First-principles data

According to r2SCAN+rVV10, the reaction H2O(g) → O(surface) + H2(g) on O-adsorbed InP(110) (θ = 4.1 O/nm², initially adsorbate-free surface) (surface unit cell of 1.47 nm²) (remark: this method missed its lab check on metals; a rebuilt layer, which a real surface needn't reach) has an average reaction energy from zero to this coverage of -0.59 eV. At the RPA@PBEsol//r2SCAN+rVV10 level, the reaction O(surface) + 2 HF(g) → 2 F(surface) + H2O(g) on fluorinated monoclinic ZrO2(001), with 7.5 bridging F per nm², after replacing 0.9 O per nm² by 2 F each (1.07 nm² cell) (remark: not checked against measurements; a rebuilt layer, which a real surface needn't reach) shows an average reaction energy from zero to this coverage of -1.59 eV. According to RPBE//r2SCAN+rVV10, the reaction F(g) → F(surface) on initially bare Au(111), after adsorbing 10.3 F per nm² (0.87 nm² cell) (remark: r2SCAN+rVV10 missed its lab check; a rebuilt layer, which a real surface needn't reach) has an average reaction energy from zero to this coverage of -2.31 eV. At the rev-vdW-DF2//r2SCAN+rVV10 level, the reaction OH(surface) + HBr(g) → Br(surface) + H2O(g) on reconstructed hydroxylated tetragonal SrTiO$_{3}$(001), SrO-terminated, with OH bridging two Sr and lattice OH, after replacing 3.3 OH per nm² by Br (surface unit cell of 1.21 nm²) (remark: not checked against measurements) shows an average reaction energy from zero to this coverage of -0.95 eV and an average ΔE of reaction over the coverage range from 1.7 per nm² to the present coverage of -0.82 eV. According to (RPA+rSE)@PBEsol//r2SCAN+rVV10, the reaction HCl(g) → HCl(surface, split or whole) on Cu$_{2}$O(111) (initially clean) + 7.3 HCl(ads) per nm² (surface unit cell of 1.24 nm²) (remark: not checked against measurements; a rebuilt layer, which a real surface needn't reach) has an average reaction energy from zero to this coverage of -1.56 eV. According to HSE06//r2SCAN+rVV10, the reaction HCl(g) → HCl(surface, split or whole) on HCl/hexagonal La$_{2}$O$_{3}$(0001) at 5.8 HCl nm⁻², from the clean surface (surface unit cell of 1.20 nm²) (remark: not checked against measurements; a rebuilt layer, which a real surface needn't reach) has an average reaction energy from zero to this coverage of -1.99 eV and an average ΔE of reaction over the coverage range from 3.3 per nm² to the present coverage of -1.77 eV. At the RPBE//r2SCAN+rVV10 level, the reaction F(g) → F(surface) on slab of W(110) with preadsorbed O (0.50 ML, 2×1 pattern, threefold hollow positions) and 10.6 F atoms subsequently adsorbed per nm² (surface unit cell of 1.13 nm²) (remark: r2SCAN+rVV10 missed its lab check; a rebuilt layer, which a real surface needn't reach) shows an average reaction energy from zero to this coverage of -4.16 eV. According to RPBE//r2SCAN+rVV10, the reaction N(g) → N(surface) on bare Ag(111) following nitrogen adsorption, 13.9 × 10¹⁴ cm⁻² N added (surface unit cell of 0.86 nm²) (remark: r2SCAN+rVV10 missed its lab check; a rebuilt layer, which a real surface needn't reach; the slab may be too thin) has an average reaction energy from zero to this coverage of -1.96 eV. According to r2SCAN+rVV10, the reaction O(g) → O(surface) on bare Rh(111) following oxygen adsorption, 8.0 × 10¹⁴ cm⁻² O added (surface unit cell of 0.75 nm²) (remark: this method missed its lab check; r2SCAN+rVV10's magnetism here may be an artefact) has an average reaction energy from zero to this coverage of -4.83 eV. According to rev-vdW-DF2//r2SCAN+rVV10, the reaction 1/2 Br2(g) → Br(surface) on initially bare ZrN(100), after adsorbing 9.5 Br per nm² (0.84 nm² cell) (remark: not checked against measurements) has an average reaction energy from zero to this coverage of -2.13 eV and an average ΔE of reaction over the coverage range from 7.2 per nm² to the present coverage of -1.40 eV. At the HSE06//r2SCAN+rVV10 level, the reaction HF(g) → HF(surface, split or whole) on rearranged configuration of a-SiO$_{2}$ with free surface OH after HF adsorption at 2.8 molecules/nm² (surface unit cell of 1.45 nm²) (remark: not checked against measurements; a rebuilt layer, which a real surface needn't reach; its edge-sharing tetrahedra may be unusually reactive; one patch of a glass that a learned potential made) shows an average ΔE of reaction over the coverage range from 1.4 per nm² to the present coverage of -1.01 eV. According to RPBE//r2SCAN+rVV10, the reaction H2O(g) → O(surface) + H2(g) on Ge(111)–Cl (one Cl per surface Ge) after uptake of 21.7 O per nm² (surface unit cell of 1.25 nm²) (remark: r2SCAN+rVV10 missed its lab check on metals; a rebuilt layer, which a real surface needn't reach) has an average reaction energy from zero to this coverage of 0.31 eV. At the r2SCAN+rVV10 level, the reaction O(surface) + F2(g) → 2 F(surface) + 1/2 O2(g) on fluorinated ZnO(10$\bar{1}$0) (wurtzite, rearranged, with F) following O → 2 F substitution at 2.2 sites/nm² (surface unit cell of 1.34 nm²) (remark: not checked against measurements; a rebuilt layer, which a real surface needn't reach) shows an average reaction energy from zero to this coverage of -4.30 eV. At the r2SCAN+rVV10 level, the reaction H(g) → H(surface) on initially bare GaAs(110), after adsorbing 1.5 H per nm² (1.35 nm² cell) (remark: this method missed its lab check on metals) shows an average reaction energy from zero to this coverage of -2.42 eV. At the HSE06//r2SCAN+rVV10 level, the reaction O(surface) + Cl2(g) → 2 Cl(surface) + 1/2 O2(g) on originally bare rutile-type GeO$_{2}$(110) slab with 5.6 O nm⁻² removed and 2 Cl added in place of each (surface unit cell of 1.07 nm²) (remark: not checked against measurements; a rebuilt layer, which a real surface needn't reach; sensitive to the slab's thickness) shows an average reaction energy from zero to this coverage of -0.14 eV. According to r2SCAN+rVV10, the reaction O(surface) + Br2(g) → 2 Br(surface) + 1/2 O2(g) on originally bare rutile-type SnO$_{2}$(110) slab with 7.0 O nm⁻² removed and 2 Br added in place of each (surface unit cell of 1.29 nm²) (remark: not checked against measurements; a rebuilt layer, which a real surface needn't reach; sensitive to the slab's thickness) has an average reaction energy from zero to this coverage of 0.72 eV.